Ge-for-Ti substitution in amorphous TiB2, arithmetic mean over sites
functional: RPBE on r²SCAN geometries
remark: not checked against measurements; a learned potential made the glass; some hops end in hardly any well; other atoms move most in some hops; sites were chosen for an easy hop of the host's atom
barrier to hop into a neighbouring Ti vacancy: 0.70 eV

Hf-for-Ti substitution in amorphous Ti35Al15N50, arithmetic mean over sites
functional: DFT (r2SCAN)
remark: not checked against measurements; a learned potential made the glass; some hops don't start from their lowest state; sites were chosen for an easy hop of the host's atom
barrier to hop into a neighbouring Ti vacancy: 0.68 eV